compound	symmetry	case	method	heat of formation [eV/atom]	lab value
ScZr6N8	Fm-3m	-	r2SCAN meta-GGA	-1.90	-
ScTiN2	R-3m	no spin	r2SCAN meta-GGA	-2.06	-
rubidium metasilicate (Rb₂SiO₃)	Cmcm, orthorhombic	-	HSE06 hybrid DFT	-2.32	Rb2SiO3 (phase not stated): formation enthalpy -366.38 kcal/mol (298 K)
AgBi₂SbO₁₀Te₂	P-1, triclinic	-	HSE06 hybrid DFT	-1.03	-